Simulation summary

r2SCAN with HSE06 band edges run on rutile germanium oxide, H replacing O, μi = μi(pure element) for every species (remark: not checked against measurements) finished: ΔHf (EF = E_VBM + Eg/2) = 3.37 eV, thermodynamically stable charge state at EF = E_VBM + Eg/2 = 1 e
HSE run on ZnInGaO4 [R3m], Ca on Ga's site, with the pure elements as reservoirs (remark: not checked against measurements) finished: ΔHf (EF = E_VBM + Eg/2) = 0.14 eV, thermodynamically stable charge state at EF = E_VBM + Eg/2 = -1 e, defect formation energy ΔHD,q (q = 0, EF = EV) = 1.08 eV, defect formation energy ΔHD,q (q = -1, EF = EV) = 1.66 eV
HSE run on rhombohedral barium titanium oxide, Ge replacing Ti, μi = μi(pure element) for every species (remark: a hybrid suits this metal reservoir poorly; not checked against measurements) finished: ΔHf (EF = E_VBM + Eg/2) = 5.40 eV, thermodynamically stable charge state at EF = E_VBM + Eg/2 = 0.00 e, defect formation energy ΔHD,q (q = 0, EF = EV) = 5.40 eV
HSE run on 2H-molybdenum(IV) sulfide, Nb replacing Mo, μi = μi(pure element) for every species (remark: a hybrid suits this metal reservoir poorly; not checked against measurements) finished: ΔHf (EF = E_VBM + Eg/2) = -1.34 eV, thermodynamically stable charge state at EF = E_VBM + Eg/2 = -1 e, defect formation energy ΔHD,q (q = 0, EF = EV) = -0.74 eV, defect formation energy ΔHD,q (q = -1, EF = EV) = -0.61 eV